- α-quartz silica, substitutional C impurity at the O site adjacent to a substitutional C impurity at the O site (C(O)–C(O)), energetically preferred configuration in each charge state: DD-r2SCAN (remark: depends on the cell's size; not checked against measurements) pressure coefficient of the transition level's height above the valence band (0/-1) 43 meV/GPa, pressure coefficient of the transition level's depth below the conduction band (0/-1) 86 meV/GPa